Calculated properties

Ba<sub>2</sub>ScAsO<sub>6</sub> in Fm-3m, Sn substitutional on As, on 1 of 4 sublattice sites; r²SCAN; cell parameter a 8.094 Å; average nearest-neighbor distance at the 6-coordinate dopant site 2.044 Å; relative variation of the volume per atom 3.369 %
Y<sub>2</sub>Rh<sub>3</sub>Sn<sub>5</sub> in Cmc2<sub>1</sub>, Cd substitutional on Sn (site 2 of 5), 5% Cd doping; r²SCAN; cell parameter a 4.434 Å; cell length b 26.30 Å; lattice constant c 7.196 Å; average nearest-neighbor distance at the 4-coordinate dopant site 2.816 Å; relative variation of the volume per atom -0.209 %
Ni<sub>3</sub>Cu in P4/mmm; r²SCAN; cell parameter a 2.474 Å; lattice constant c 7.000 Å; calculated density 9.284 g/cm3; avg. NN distance r<sub>NN</sub> 2.449 Å; minimum nearest-neighbour distance 2.440 Å
GeS<sub>2</sub> in P4<sub>2</sub>/nmc, I substitutional on S, on 1 of 16 sublattice sites; r2SCAN+D3(BJ); cell parameter a 3.523 Å; lattice constant c 11.35 Å; average nearest-neighbor distance at the 2-coordinate dopant site 2.709 Å; relative variation of the volume per atom 5.878 %
Mg<sub>2</sub>CdZnO<sub>4</sub> in Cm; r²SCAN; cell parameter a 12.10 Å; cell length b 3.329 Å; lattice constant c 5.798 Å
Pd<sub>2</sub>TlSe<sub>3</sub> in P-3m1, Cu substitutional on Pd (6-fold site), on 1 of 12 sublattice sites; r²SCAN; cell parameter a 7.418 Å; lattice constant c 5.819 Å; average nearest-neighbor distance at the 6-coordinate dopant site 2.507 Å; relative variation of the volume per atom -2.492 %
Li2TaO3 in C2/m; HSE06; cell parameter a 5.234 Å; cell length b 8.765 Å; lattice constant c 5.263 Å; calculated density 7.040 g/cm3; avg. NN distance r<sub>NN</sub> 2.009 Å; β angle of the conventional unit cell 108.4 degrees
Ba<sub>4</sub>Ga<sub>8</sub>PSe<sub>15</sub> in P2; HSE06; cell parameter a 6.311 Å; cell length b 23.00 Å; lattice constant c 6.479 Å
BaIrNiSi2 in I-4m2; r²SCAN; cell parameter a 3.968 Å; lattice constant c 12.79 Å; calculated density 7.327 g/cm3; avg. NN distance r<sub>NN</sub> 2.549 Å; minimum nearest-neighbour distance 2.327 Å
KGeTaS<sub>5</sub> in P-1; r²SCAN; cell parameter a 7.012 Å; cell length b 7.073 Å; lattice constant c 9.030 Å
L12 TiPt3 in Pm-3m, Bi substituting for Pt, 1 in 24; r²SCAN; cell parameter a 3.951 Å; average nearest-neighbor distance at the 12-coordinate dopant site 2.885 Å; relative variation of the volume per atom 2.348 %
InAl<sub>3</sub>AsSb<sub>3</sub> in P1; r²SCAN; cell parameter a 4.346 Å; cell length b 7.510 Å; lattice constant c 7.530 Å